Q: What does transition-state theory on HSE06-D3(BJ)//r2SCAN+rVV10 give for the reaction N-H* + RuO4 → N-RuO3(OH)* on a-Si3N4 with 4.3 NH2/nm² and 4.3 NH/nm² (1.16 nm² cell, gas at 10 Pa) (remark: r2SCAN+rVV10 missed its lab check on sticking probabilities; a lower path may exist; a spin crossing wasn't calculated; an electron probably moves on adsorption; its edge-sharing tetrahedra may be unusually reactive; its electronic state is in doubt; one patch of a glass that a learned potential made; the slab has a lower form; with estimated vibrations)?
A: The log10 of the first-order rate constant for reaction of the adsorbed species, in s⁻¹, at 250 °C is 1.0.